Simulation summary

Calculations on CrTa16Mo7O48 (space group P-1) with r2SCAN+U yield a theoretical density of 8.49 g/cm^3 and an E_compound − E_competing phases of 136 meV/atom.
Calculations on CaLaIrSn (space group Pnma) with r2SCAN yield a theoretical density of 7.18 g/cm^3, an E_compound − E_competing phases of 215 meV/atom, a cohesive energy of 4.71 eV/atom and a D(EF) of 0.62 per eV per atom.
With r2SCAN, we obtain for Sr2AlSi2O6N (space group P-421m) a theoretical density of 3.82 g/cm^3, an E_compound − E_competing phases of -17 meV/atom and a cohesive energy of 6.21 eV/atom.
Calculations on AgAl3P2S2 (space group Pmc21) with r2SCAN yield a theoretical density of 3.12 g/cm^3, an E_compound − E_competing phases of 19 meV/atom and a cohesive energy of 4.10 eV/atom.
Calculations on TlBa2F5 (space group Cm) with r2SCAN+rVV10 yield a theoretical density of 5.80 g/cm^3 and a cohesive energy of 5.00 eV/atom.
Calculations on TiV12N3 (space group P-1) with r2SCAN yield a theoretical density of 6.05 g/cm^3, an E_compound − E_competing phases of 105 meV/atom, a cohesive energy of 5.27 eV/atom and a D(EF) of 0.75 per eV per atom.
With r2SCAN, we obtain for Sn2B2O7 (space group C2/m) a theoretical density of 5.71 g/cm^3, an E_compound − E_competing phases of 100 meV/atom and a cohesive energy of 5.60 eV/atom.
Calculations on 1T-MoS2 (space group P-3m1) with r2SCAN+D4 yield a theoretical density of 4.93 g/cm^3, an E_compound − E_competing phases of 294 meV/atom and a D(EF) of 0.36 per eV per atom. In the lab, MoS2 (molybdenite, P63/mmc) shows a density of 5 g/cm³.
Calculations on strontium telluride (SrTe) (space group F-43m) with r2SCAN yield a theoretical density of 3.46 g/cm^3 and a cohesive energy of 3.75 eV/atom. In experiments on SrTe (Fm-3m), the cohesive energy is 660 kJ/mol (heats of formation). In experiments on SrTe (rock-salt, Fm-3m), the density is 4.83 g/cm³.
Calculations on GdAg24AlRh6F48 (space group P-1) with r2SCAN yield a theoretical density of 6.43 g/cm^3, an E_compound − E_competing phases of 10 meV/atom and a cohesive energy of 3.57 eV/atom.
With r2SCAN, we obtain for MgTiSi2Te6 (space group R3) a theoretical density of 4.79 g/cm^3, an E_compound − E_competing phases of 20 meV/atom and a cohesive energy of 3.44 eV/atom.
Calculations on B5AsP4 (space group I-4) with r2SCAN+rVV10 yield a theoretical density of 3.50 g/cm^3, an E_compound − E_competing phases of 6 meV/atom and a cohesive energy of 5.29 eV/atom.
With r2SCAN, we obtain for Zr2Co2Ga3Al7 (space group Cmm2) a theoretical density of 5.23 g/cm^3, an E_compound − E_competing phases of 14 meV/atom, a cohesive energy of 4.38 eV/atom and a D(EF) of 0.28 per eV per atom.
Calculations on YScS3 (space group Pnma) with r2SCAN yield a theoretical density of 3.59 g/cm^3, an E_compound − E_competing phases of 12 meV/atom and a cohesive energy of 5.69 eV/atom. Experimentally, YScS3 (orthorhombic, Pna21) has a density of 3.63 g/cm³ (single crystal, X-ray density).
Calculations on Mg12Ni23VO36 (space group Amm2) with r2SCAN+U yield a theoretical density of 5.68 g/cm^3 and an E_compound − E_competing phases of 19 meV/atom.
Calculations on niobium oxyphosphate (NbO(PO4)) (space group P212121) with r2SCAN yield a theoretical density of 3.38 g/cm^3, an E_compound − E_competing phases of -39 meV/atom and a cohesive energy of 6.13 eV/atom.
Calculations on BiAsO4 (space group P21/m) with r2SCAN+D4 yield a theoretical density of 6.61 g/cm^3 and an E_compound − E_competing phases of 22 meV/atom. Experiment gives BiAsO4 (rooseveltite, monazite type, P21/c) a density of 6.86 g/cm³.
Calculations on Al2V4O13 (space group P-1) with r2SCAN yield a theoretical density of 3.27 g/cm^3, an E_compound − E_competing phases of 16 meV/atom and a cohesive energy of 6.01 eV/atom.
With r2SCAN, we obtain for Hf2Ti2Nb2CdB10O2 (space group P-6m2) a theoretical density of 7.45 g/cm^3, an E_compound − E_competing phases of 111 meV/atom, a cohesive energy of 6.71 eV/atom and a D(EF) of 0.17 per eV per atom.
Calculations on B1 lanthanum monotelluride with r2SCAN yield a theoretical density of 6.46 g/cm^3, a cohesive energy of 4.94 eV/atom and a D(EF) of 0.714 per eV per atom. In experiments on it, the density is 6.68 g/cm³ (cubic, theoretical density).
Calculations on SrHf8C2N8 (space group Cmcm) with r2SCAN yield a theoretical density of 11.42 g/cm^3, an E_compound − E_competing phases of 9 meV/atom, a cohesive energy of 7.34 eV/atom and a D(EF) of 0.12 per eV per atom.
With r2SCAN, we obtain for Na2Li2BaMo3O12 (space group I41/acd) (no spin) a theoretical density of 3.99 g/cm^3 and a cohesive energy of 5.27 eV/atom.
With r2SCAN, we obtain for ScNi4P3 (space group P4/mmm) a theoretical density of 6.21 g/cm^3, an E_compound − E_competing phases of 22 meV/atom, a cohesive energy of 4.93 eV/atom and a D(EF) of 0.55 per eV per atom.
With r2SCAN+rVV10, we obtain for Pt4Ga3I (space group P4/mmm) a theoretical density of 11.53 g/cm^3, an E_compound − E_competing phases of 309 meV/atom, a cohesive energy of 4.68 eV/atom and a D(EF) of 0.46 per eV per atom.